Simulation summary

formula & symmetry & system & theory & remark & result \\
\hline
triclinic CuCo2As2O8(001) slab & P-1, #2 & 6.2 Å thick layer & r2SCAN+rVV10 & - & net magnetic moment μ 0.54 μB/atom \\
trigonal EuCd2Sb2(0001) slab & P-3m1, #164 & 22.3 Å thick layer & DFT-PBEsol & - & net magnetic moment μ 1.40 μB/atom \\
tetragonal Pt4Cu3Sn & I4/mmm, #139 & neutral Cu vacancy (V_Cu) (next to 4 Cu and 8 Pt), supercell size: 32 atoms & DFT-HSE06 & - & density of electronic states g(E) within roughly 0.4 eV on either side of the Fermi level 0.281 states/eV per atom \\
In2Po5 & - & Zn at the In position (Zn_In) in a sheet, on 1 of 10 sublattice sites & DFT-PBEsol & doubtful & total magnetization of the cell 0.346 μ_B; maximum site-projected spin moment 0.037 μ_B \\
trigonal Ba3Se2Po(10-10) slab & P-3m1, #164 & 16.4 Å thick layer & DFT-HSE06 & - & E_surf 0.77 J m-2 \\
tetragonal PdAu4Ag4(001) slab & I4/mmm, #139 & 4.0 Å thick layer & optPBE-vdW & doubtful: the k-mesh, or the interpolation on it, may be too coarse & density of electronic states g(E) within roughly 0.2 eV on either side of the Fermi level 0.343 states/eV per atom \\
DyPdBi & F-43m & - & DFT-r2SCAN & doubtful: the cells may be in different spin or electronic states, so their differences needn't come from the stated change & density of electronic states g(E) within roughly 0.4 eV on either side of the Fermi level 1.464 states/eV per atom; maximum site-projected spin moment 4.711 μ_B \\
alpha-zinc orthovanadate & - & Sn at the vanadium position (Sn_V), on 1 of 4 sublattice sites & DFT-HSE06 & - & energy of substitution 6.45 eV \\
ZrPtZnIn & - & (110) film, about 9 Å thick, with Sn for the outermost In & HSEsol & doubtful: this k-mesh is coarse for a metal & work function 4.26 eV \\
monoclinic Ca2CuGe2(010) slab & C2/m, #12 & 8.6 Å thick layer & SOGGA & doubtful: it includes the strain energy of another functional's geometry & E_surf 1.18 J m-2 \\
rhombohedral RbAcIn2Br6 & R3, #146 & Mg at the In position (Mg_In) (site 1 of 2), on 1 of 6 sublattice sites & TASK & - & total magnetization of the cell 1 μ_B; maximum site-projected spin moment 0.196 μ_B \\
hexagonal Ba3MnN3(0001) slab & P6_3/m, #176 & 10.9 Å thick layer & DFT-HSE06 & doubtful: it includes the strain energy of another functional's geometry & E_surf 0.38 J m-2 \\
Fr4IrO4 & C2/m & - & PBE0 & not the ground state; doubtful & calculated largest Eg near the Fermi energy 2.807 eV; calculated E_gap (HOMO-LUMO) 2.807 eV \\
orthorhombic TiMn2Pt3(010) slab & Cmmm, #65 & 11.8 Å thick layer & DFT-r2SCAN & not the ground state; doubtful & net magnetic moment μ 1.32 μB/atom \\
tetragonal NdRh2B2C(100) slab & I4/mmm, #139 & 3.8 Å thick layer & DFT-r2SCAN & - & work function 3.78 eV \\
TaFeB4 & P6/mmm & - & DFT-PBEsol & - & density of electronic states g(E) within roughly 0.4 eV on either side of the Fermi level 0.399 states/eV per atom \\